Computed values

Rb2FePu3O12 [C2/m] by r2SCAN+U => abs(m_spin) on Fe (SOC) 3.90 Bohr magnetons, total spin moment (SOC included) 9.81 μB per formula unit
AcCmV2O8 [I-4m2] by r2SCAN => size of the spin moment μ_S per curium atom with spin-orbit interaction included 6.34 Bohr magnetons, total spin moment (SOC included) 6.83 μB per formula unit